[DFT-r2SCAN] ZnPd5Ti4 (P4/mmm), point defect Zn_Ti⁰ (site 1 of 2), 40-atom cell: D(E) averaged from about 0.4 eV below to about 0.4 eV above EF = 0.931 states/eV per atom
[DFT-PBEsol] MgNi5Te6 (P-31m): cell volume per atom = 18.9 Å³ per atom
[DFT-HSE06] InZr4Hf (P2/m): D(E) averaged from about 0.4 eV below to about 0.4 eV above EF = 0.877 states/eV per atom
[DFT (LDA)] C40 niobium disilicide(0001) slab (P6_222), 8.8 Å film: D(E) averaged from about 0.2 eV below to about 0.2 eV above EF = 0.784 states/eV per atom